DFT results

When Zn-decorated Σ11 (113)[1-10] STGB of FCC Cu (substitutional at Cu site, 4.72 solute atoms/nm²) is calculated with r2SCAN, the d_min(Zn-Cu) is 2.53 Å, the zinc solute charge by Bader partitioning is 0.25 e and the expansion normal to the boundary relative to the clean boundary is 0.08 Å.